DFT results

Q: What does DFT (PBEsol) give for tetragonal LiFe₂ZnAs₂ (space group P4mm, No. 99) (+1% strain applied along the [001] axis)?
A: The mean density of states in a window of roughly ±0.2 eV centred on EF is 0.603 states/eV per atom, the elastic strain energy is 0.915 meV atom⁻¹ and the uniaxial stress (+ tensile, − compressive) is 1.584 GPa.

Task: estimate the DFT-LDA result for trigonal InGa₃Te₄ (space group P3m1, No. 156).
Answer: mean density of states in a window of roughly ±0.2 eV centred on EF 0.020 states/eV per atom

Q: What does rVV10 give for monoclinic CoPd₃Si₄ (space group Pm, No. 6) (8 GPa)?
A: The mean density of states in a window of roughly ±0.2 eV centred on EF is 0.278 states/eV per atom.

Task: estimate the vdW-DF-C09 result for tetragonal NiAgCu (space group I4mm, No. 107) (3 GPa).
Answer: mean density of states in a window of roughly ±0.2 eV centred on EF 0.639 states/eV per atom and average electron speed at the Fermi level 4.311 10⁵ m/s

Q: What does DFT (PBE) give for rhombohedral Sn₄GeSi₃ (space group R3m, No. 160) ((0001) biaxial strain, ε = -0.5%)?
A: The mean density of states in a window of roughly ±0.2 eV centred on EF is 0.196 states/eV per atom.

Q: What does PW91 give for cubic CoIrAl₂ (space group Fm3̄m, No. 225)?
A: The mean density of states in a window of roughly ±0.2 eV centred on EF is 0.415 states/eV per atom and the average electron speed at the Fermi level is 3.382 10⁵ m/s.

Task: estimate the DFT (PBE) result for rhombohedral TiWCP (space group R3m, No. 160) ((101̄0) biaxial strain, ε = +1.2%).
Answer: mean density of states in a window of roughly ±0.2 eV centred on EF 0.533 states/eV per atom and average electron speed at the Fermi level 3.851 10⁵ m/s

Task: estimate the WC result for CoPd (space group P4/mmm).
Answer: mean density of states in a window of roughly ±0.2 eV centred on EF 1.206 states/eV per atom, average electron speed at the Fermi level 3.305 10⁵ m/s, near-EF spin polarization -75.06 % and largest atomic spin magnetic moment 1.910 μ_B
Measurements on CoPd (phase not stated) find an ordered moment of 1.97 μB (for Co, neutron diffraction).

Q: What does revTPSS give for tetragonal SrPd₂As₂ (space group I4/mmm, No. 139) ((001) biaxial strain, ε = +3%) (remark: doubtful: the k-mesh, or the interpolation on it, may be too coarse)?
A: The mean density of states in a window of roughly ±0.2 eV centred on EF is 0.401 states/eV per atom.

Task: estimate the DFT-LDA result for L12 Cu₃Ag (space group Pm3̄m, No. 221) ((001) biaxial strain, ε = -2%).
Answer: mean density of states in a window of roughly ±0.2 eV centred on EF 0.276 states/eV per atom

Task: estimate the DFT (PBE) result for trigonal InFe₂GaO₆ (space group P3̄m1, No. 164) ((101̄0) biaxial strain, ε = -1.5%) (remark: doubtful).
Answer: mean density of states in a window of roughly ±0.2 eV centred on EF 0.671 states/eV per atom and elastic strain energy -5.431 meV atom⁻¹

Q: What does WC give for cubic TaMnRuAl (space group F4̄3m, No. 216)?
A: The mean density of states in a window of roughly ±0.2 eV centred on EF is 0.851 states/eV per atom, the average electron speed at the Fermi level is 2.375 10⁵ m/s, the near-EF spin polarization is -66.20 % and the largest atomic spin magnetic moment is 0.759 μ_B.

Task: estimate the DFT (PBEsol) result for rhombohedral Co₃SeSn₂Te (space group R3m, No. 160) ((101̄0) biaxial strain, ε = -4.5%).
Answer: mean density of states in a window of roughly ±0.2 eV centred on EF 0.630 states/eV per atom, near-EF spin polarization 7.89 %, largest atomic spin magnetic moment 0.218 μ_B, elastic strain energy 48.10 meV atom⁻¹ and ⟨σ∥⟩ (tension positive) -10.96 GPa

Q: What does DFT-LDA give for tetragonal YCuCoP₂ (space group I4̄m2, No. 119) (-1.5% strain applied along the [001] axis)?
A: The mean density of states in a window of roughly ±0.2 eV centred on EF is 0.342 states/eV per atom, the elastic strain energy is 1.880 meV atom⁻¹ and the uniaxial stress (+ tensile, − compressive) is -2.903 GPa.

Q: What does DFT (PBE) give for NiAs-type ferrous telluride (remark: doubtful)?
A: The mean density of states in a window of roughly ±0.2 eV centred on EF is 1.019 states/eV per atom and the average electron speed at the Fermi level is 2.758 10⁵ m/s.

Q: What does PW91 give for Nb3V3SnGe (space group Pmm2) (-2.4% uniaxial strain along [010])?
A: The mean density of states in a window of roughly ±0.2 eV centred on EF is 1.331 states/eV per atom.